Simulation summary

When one Mo adatom on freestanding perfect 1H-MoS₂ monolayer with the in-plane lattice expanded by 6% biaxially (where it lands) is calculated with r2SCAN+rVV10, the Bader charge of Mo is 0.95 e, the shortest molybdenum–sulfur distance is 2.42 Å and the shortest Mo-Mo distance is 2.81 Å.
We ran r2SCAN on an O atom (bonded to 1 In, 2 Ga and 1 Zn; 3.68 Å from the defect) at an O vacancy holding one H (charge -1; as H on metal; the missing O was bonded to 2 In and 1 Zn; nearest metals In at 1.6 Å, In at 2.1 Å, In at 2.2 Å, Zn at 2.6 Å and Zn at 3.1 Å) in amorphous In-Ga-Zn-O (In:Ga:Zn = 3:1:1) (remark: such values missed their lab check; a learned potential made the glass; it may ionize in a larger cell; metals trap two of the electrons, and in HSE06 such forms are almost never as stable as charge +1) and found that its ¹⁷O C_Q is -2.50 MHz and its electric field gradient asymmetry parameter is 0.41.
We ran LDA on r2SCAN+rVV10 geometries on FE Hf₀.₅Zr₀.₅O₂ (orthorhombic, Pca21, (001) orientation) contacted on both sides by TaN(001) electrodes shorted together (8 cation planes thick, ordered alloy, rock-salt TaN strained to fit the film, abrupt single-domain model, polarization counted from cubic fluorite) (remark: the same calculation in r2SCAN+rVV10 missed its lab check; the electrode is strained by up to 6.9%; includes any change in the interface's bonding) and found that its ΔΦB for electrons (P away from electrode − P toward electrode) is 0.28 eV.
When an Agᵢ center in MgO (space group No. 225) is calculated with DD-RSH-CAM (remark: a lower state may be missing; this method missed its lab check on levels), the ZPL of the conduction-band-to-defect transition (initial charge state +2) is 6.54 eV, the Franck–Condon relaxation energy on electron trapping by the +2 charge state is 1.49 eV, the mean energy of the phonons coupled to electron capture by a center of charge +2 is 72 meV, the classical electron capture barrier ΔEb (initial charge +2) is 4.27 eV, the emission peak energy for radiative electron capture in charge state +2 is 5.05 eV and the FWHM at 300 K of the luminescence from electron capture by a centre of charge +2 is 0.82 eV.
We ran r2SCAN ΔSCF on r2SCAN+rVV10 geometries on a Cl atom (bonded to Si of the surface; one of 3 alike) of reacted InCl3 (split into In (on Ni) and 3 × Cl (on Si)) on clean (010)-oriented NiSi surface (Pnma convention, b shorter than a and c) (coverage 0.89 per nm²) (remark: its lab check passed, but had no case like this; the thin slab distorts; the surface is metastable, as it has a lower form; other products may be lower) and found that its Cl 2p3/2 core-level binding energy (CLBE, Fermi-level reference, aligned to one measured peak) is 198.87 eV.
When Co(iPr-amd)2 adsorbed on Si-terminated CoSi2(111) precovered with 5.4 Cl per nm² (1.49 nm² cell, iPr-amd: N,N'-diisopropylacetamidinate) is calculated with r2SCAN+rVV10//rev-vdW-DF2 (remark: the same calculation in rev-vdW-DF2 missed its lab check on clean surfaces; includes a transfer of charge that depends on the cell, and is probably overstated; may be bound too weakly, as this method favours another spin; it binds differently on the clean surface), the change in adsorbate binding energy from the clean surface (positive = weakened, negative = strengthened) is 1.28 eV.
When the reaction Cl(g) → Cl(surface) on Cl-covered Mo(100) at a coverage of 15.2 Cl atoms/nm², starting from the clean surface (0.79 nm² cell) is calculated with r2SCAN+rVV10 (remark: this method missed its lab check; a rebuilt layer, which a real surface needn't reach; r2SCAN+rVV10's magnetism here may be an artefact), the mean ΔE_rxn from zero up to this coverage is -3.70 eV.
We ran HSE06 + Boltzmann transport with a constant mean free path on Li₂Ta₃N₅ (space group No. 12) (r2SCAN structure, axes b < c < a) (remark: the same calculation in r2SCAN missed its lab check; so anisotropic that a polycrystal's value can lie far from the mean) and found that its Hall carrier density at 295 K from the absolute value of the average Hall coefficient is 1.20 ×10²² cm⁻³ and its μ_Hall/ℓ (T = 295 K, MFP ℓ in nm) is 2.26 cm²/(V s).
When a Ga atom (neighbours O at 1.83, 1.84 and 1.85 Å; H at 1.59 Å; nearest metal Zn at 2.96 Å; 1.59 Å from the defect) at an O vacancy holding one H (charge -1; as H on metal; the missing O was bonded to 1 In, 2 Ga and 1 Zn; nearest metals Ga at 1.9 Å, Ga at 2.2 Å, In at 2.3 Å, Ga at 2.9 Å and Zn at 3.0 Å) in amorphous InGaZnO₄ with a low mass density of 4.75 g cm⁻³ is calculated with LAK ΔSCF on r2SCAN geometries (remark: not checked against measurements; a learned potential made the glass; metals trap two of the electrons, and in HSE06 such forms are almost never as stable as charge +1; without the cell's charged background, about 0.2 eV higher per unit of positive charge), the Ga 2p core-level binding energy shift relative to the Ga average in the defect-free film is -0.36 eV.
We ran transition-state theory on rev-vdW-DF2//r2SCAN+rVV10 on MoF6 adsorbed on a full inhibitor layer of trimethoxy(propyl)silane (bound by Si(nPr)(OMe)3 → SiC5H13O2* + CH2O* + ½ H2; 2.0 per nm²) on bare W(110) (1.48 nm² cell) (remark: not checked against measurements; the adsorbed precursor is ionized, so this holds only at about one per cell; with estimated vibrations) and found that its activation energy for molecular desorption from the Arrhenius equation at 400 °C is 1.76 eV, its lg(k_des/s⁻¹), molecular desorption, T = 250 °C is -1.6, its lg(k_des/s⁻¹), molecular desorption, T = 400 °C is 2.2 and its lg(k_des/s⁻¹), molecular desorption, T = 550 °C is 4.6.
We ran r2SCAN on Cl replacing Ti at the (113) twin boundary in C54-phase TiSi₂ (one solute atom per 0.72 nm², with a the shortest axis and c the longest) (remark: not checked against measurements; a lower, rearranged form isn't counted; the fracture surfaces are metastable) and found that its effect of solute on work of separation, per solute atom, Rice-Wang (positive = cohesion-enhancing, negative = embrittling), ground-state solute site on either fracture surface is -4.03 eV, its ΔW_sep (solute at its lowest-energy fracture-surface site) is -0.90 J/m² and its E_seg^FS (substitutional in bulk TiSi₂ → lowest-energy site on either fracture surface, negative = bound) is -7.11 eV.
We ran HSE06 on a C_Zr center in monoclinic ZrO₂ (neutral, C relaxed off the site, like an interstitial beside a vacancy) and found that its interatomic distance between C and the 4th nearest of the oxygen atoms neighboring it or its starting position is 2.57 Å, its C–O bond-stretching force constant (4th closest O atom among the neighbours of C and of its original site) is -0.4 eV/Å², its interatomic distance between C and the closest of the zirconium atoms neighboring it or its unrelaxed position is 2.58 Å, its C–Zr stretching force constant for the nearest Zr among the neighbors of C and of its initial site is 8.1 eV/Å², its interatomic distance between C and the 5th nearest of the oxygen atoms neighboring it or its starting position is 3.10 Å and its C–O bond-stretching force constant (5th closest O atom among the neighbours of C and of its original site) is -1.0 eV/Å².
When a C atom (bonded to H and 2 C; one of 4 alike) of intact adsorbed benzotriazole on uncovered (111) face of copper (coverage 1.14 per nm²) is calculated with r2SCAN on r2SCAN+rVV10 geometries, the C Bader charge (ground state) is 0.07 e, the Bader charge of C with the core hole (hole charge included) is -1.27 e, the increase in the adsorbate's Bader electron population with the core hole (an overestimate of the charge transfer) is 0.93 and the full span of initial-state C 1s XPS shifts within the set of like atoms (highest − lowest) is 0.28 eV.
When 1/2[1-10](111) slip in CdTe (space group No. 216) (in the shuffle set, under 3% compressive strain along the plane's normal, counting the work against that constant stress) is calculated with PBEsol on r2SCAN geometries (remark: not checked against measurements), the γ_usf with in-plane atomic positions held fixed and relaxation along the plane normal is 435 mJ/m².
We ran ωB97M-V/C-PCM//B3LYP-D4 on the HF pathway for Si–O cleavage of the SiO_xN_y model cluster Si(NHSiH₃)₂(OH)-OSiH₃ in water (3 further explicit waters, etchant at 1 mol/L, associative path) (remark: this method missed its lab check) and found that its activation free energy at 25 °C (largest rise from the reactants or any earlier minimum) is 61.4 kJ mol⁻¹ and its log10(k_Eyring/s⁻¹) per bond at 25 °C with 1 mol/L etchant is 2.0.
We ran PBE0-D3(BJ) on gaseous Y(OEt)3 and found that its molecular dipole moment is 0.07 D, its E(HOMO) is -7.09 eV, its calculated frontier orbital energy gap is 5.71 eV, its vibrational zero-point energy is 547.0 kJ mol⁻¹, its S°(298 K) is 557 J/(mol K) and its harmonic wavenumber of the most intense infrared absorption is 1195 cm^-1.